DFT results

formula; space group; functional; result
Rb₂KV₂F₇; I4/mmm; r²SCAN+U; "occupation n_2p per F atom 5.7; F 2p-band center vs. VBM (occupied states) -5.94 eV"
La₂Pd₄InSn₃; P4̄m2; DFT-r2SCAN; "occupation n_5s per In atom 1.1; occupied In 5s band centre relative to EF -5.77 eV; occupation n_5p per In atom 2.1; occupied In 5p band centre relative to EF -2.78 eV; occupation n_5s per Sn atom 1.3; occupied Sn 5s band centre relative to EF -7.70 eV"
Mg₅RhAg₄; P4/mmm; DFT-r2SCAN; "occupation n_4d per Rh atom 8.9; occupied Rh 4d band centre relative to EF -2.01 eV; occupation n_4d per Ag atom 9.9; occupied Ag 4d band centre relative to EF -5.38 eV"
C₁₁H₁₀AgN₃O₃; P2/c; r²SCAN+rVV10; "occupation n_4d per Ag atom 9.8; Ag 4d-band center vs. VBM (occupied states) -1.95 eV; occupation n_2p per C atom 2.8; C 2p-band center vs. VBM (occupied states) -5.35 eV; occupation n_2p per O atom 4.5; O 2p-band center vs. VBM (occupied states) -3.47 eV"
C₅H₄N₂O₅Pb; P2₁/c; r²SCAN+rVV10; "occupation n_2p per O atom 4.8; O 2p-band center vs. VBM (occupied states) -3.55 eV; occupation n_2p per N atom 3.8; N 2p-band center vs. VBM (occupied states) -5.17 eV; occupation n_1s per H atom 0.5; H 1s-band center vs. VBM (occupied states) -7.16 eV"
Sm₂Co₃Ge₅; Ibam; DFT-r2SCAN; "occupation n_5d per Sm atom 2.4; occupied Sm 5d band centre relative to EF -2.90 eV; occupation n_3d per Co atom 8.0; occupied Co 3d band centre relative to EF -1.65 eV; occupation n_4s per Ge atom 1.4; occupied Ge 4s band centre relative to EF -8.92 eV"
Ba2Pd(PO4)2; C2/m; DFT-r2SCAN; "occupation n_2p per O atom 5.1; O 2p-band center vs. VBM (occupied states) -3.51 eV"
PdAu6In2; C2/m; DFT-r2SCAN; "occupation n_4d per Pd atom 9.4; occupied Pd 4d band centre relative to EF -2.84 eV; occupation n_5d per Au atom 9.7; occupied Au 5d band centre relative to EF -4.64 eV; occupation n_5s per In atom 1.3; occupied In 5s band centre relative to EF -6.25 eV"
V₄Ga₂N; I4₁/amd; DFT-r2SCAN; "occupation n_3d per V atom 3.9; occupied V 3d band centre relative to EF -1.98 eV; occupation n_4s per Ga atom 1.1; occupied Ga 4s band centre relative to EF -7.46 eV; occupation n_4p per Ga atom 2.5; occupied Ga 4p band centre relative to EF -3.40 eV"
La4SbAsTe2; P2/m; r²SCAN+rVV10; "occupation n_5d per La atom 2.1; occupation n_4f per La atom 0.2; occupied La 4f band centre relative to EF -2.12 eV; occupation n_5s per Sb atom 1.4; occupied Sb 5s band centre relative to EF -9.29 eV; occupation n_5p per Sb atom 3.7"
AuPSe; Pca2₁; r²SCAN+rVV10; "occupation n_5d per Au atom 9.4; Au 5d-band center vs. VBM (occupied states) -5.01 eV; occupation n_3p per P atom 3.4; P 3p-band center vs. VBM (occupied states) -3.72 eV; occupation n_4p per Se atom 4.4; Se 4p-band center vs. VBM (occupied states) -3.89 eV"
LaPtAlN; P4/nmm; DFT-r2SCAN; "occupation n_5d per La atom 1.6; occupied La 5d band centre relative to EF -3.07 eV; occupation n_4f per La atom 0.2; occupied La 4f band centre relative to EF -2.53 eV; occupation n_5d per Pt atom 9.0; occupied Pt 5d band centre relative to EF -3.95 eV"
Ca₃Fe₅Sn₃O₁₆; Pm; r²SCAN+U; "occupation n_3d per Fe atom 5.7; occupied Fe 3d band centre relative to EF -6.81 eV; occupation n_5s per Sn atom 0.6; occupied Sn 5s band centre relative to EF -8.43 eV; occupation n_5p per Sn atom 0.9; occupied Sn 5p band centre relative to EF -5.93 eV"
Ba4PdPtCl2; P2/m; r²SCAN+rVV10; "occupation n_5p per Ba atom 6.0; occupied Ba 5p band centre relative to EF -14.31 eV; occupation n_4d per Pd atom 9.7; occupied Pd 4d band centre relative to EF -2.97 eV; occupation n_5d per Pt atom 9.5; occupied Pt 5d band centre relative to EF -3.06 eV"
Ni₃B₇O₁₃Cl; F4̄3c; r²SCAN+U; "occupation n_3d per Ni atom 8.2; Ni 3d-band center vs. VBM (occupied states) -2.59 eV; occupation n_2p per B atom 1.0; B 2p-band center vs. VBM (occupied states) -5.65 eV; occupation n_2p per O atom 5.0; O 2p-band center vs. VBM (occupied states) -3.49 eV"
Sc2Fe3Ga; R-3m; DFT-r2SCAN; "occupation n_4p per Ga atom 2.9; occupied Ga 4p band centre relative to EF -2.92 eV"